DFT results

* monolayer of MoS2, then modified (added O: 0.7 per nm²), recoil ejection of SO from the surface, SO recoiling as a unit along the outward normal, bound to the surface by 3 S–Mo bonds, its S initially 1.47 Å below the uppermost atom, 1.40 nm² supercell at 0 K: r2SCAN mean length of its S-Mo bonds to the surface (before the kick) 2.38 Å, S-O bond length within the group (before the kick) 1.47 Å, total Bader charge of the group before recoil -0.58 e, Bader partial charge on the recoil sulfur atom before it is kicked 0.61 e, mean Bader charge on the bonded Mo neighbors before the kick 1.11 e